With r²SCAN on HSE06 geometries, we obtain for Hg_Ga in wurtzite gallium(III) nitride (P6₃mc) (charge 0, spin 1/2, about Cs symmetry, nucleus: Ga with 4 N at 1.94 to 1.95 Å, 3.51 Å from the atom with the most spin) a CQ(⁶⁹Ga) of 1.69 MHz and a N↑ − N↓ in the atom's Voronoi cell of -0.002 electrons.